Computed values

## monoclinic HfO2 (P21/c), C on O's site, on the O site with 3 Hf neighbours at a mean 2.08 Å, net spin 1 μB at charge +3 and 0 μB at charge +2
HISS results
remark: it has rearranged away from the named sites; one charge is never the lowest (negative U); the spin is unsure
mass-weighted displacement ΔQ between the charge states (+3/+2): 2.38 amu^½ Å
largest displacement of an atom between the charge states (+3/+2): 0.15 Å